Formula & Space group & experiment & Functional & Result \\
\hline
Co$_2$OF$_3$ & No. 63 & - & r2SCAN+U & effective density of valence states at 300 K 6.1e+20 per cm³; distance to the next valence band of its spin 0.00 eV; distance to the valence top of the other spin 0.12 eV \\
molybdenum trioxide & No. 63 & MoO3 (Pnma): refractive index = 2.3, electronic permittivity = 5 (300 K, average over directions) & r2SCAN shifted to the HSE06 gap & refractive index at long wavelengths 2.30; electronic permittivity 5.28; refractive index at 589 nm 2.42; birefringence at long wavelengths 0.221; birefringence at 589 nm 0.285; Abbe number 14 \\
VNi6Cu2 & P-62m & - & r2SCAN & volume 11 Å³/atom \\
MgAgP & No. 216 & - & r2SCAN & mean Bader charge (Mg) 1.65 e; mean Bader charge (Ag) -0.06 e; mean Bader charge (P) -1.59 e \\
Pd$_4$Cu$_3$Au$_2$ & No. 12 & - & r2SCAN & volume 14 Å³/atom \\
V$_6$Ge$_5$ & No. 72 & - & r2SCAN & volume 14 Å³/atom \\
Mn6SbO12 & R-3 & - & HSE06 & theoretical band gap 0.0 eV \\
Rb3K(CO3)2 & P-3m1 & - & r2SCAN & mean Bader basin volume (Rb) 26.7 Å³; mean Bader basin volume (K) 18.2 Å³; mean Bader basin volume (C) 3.5 Å³; mean Bader basin volume (O) 17.7 Å³ \\
α-ammonium dinitramide ((NH$_4$)(N$_3$O$_4$)) & - & - & r2SCAN + spin-orbit coupling & r2SCAN gap with the coupling 3.11 eV \\
PtAu$_2$In$_4$ & No. 2 & - & r2SCAN & electrons per atom (filled shells, In 5p) 1.9; band centre from the Fermi level (filled shells, In 5p) -3.50 eV \\
RbErZnTe$_3$ & No. 63 & - & r2SCAN+rVV10 & volume 33 Å³/atom \\
CaPtIn$_4$ & No. 63 & - & r2SCAN & permittivity at 633 nm (ε1) -9.9; permittivity at 633 nm (ε2) 25 \\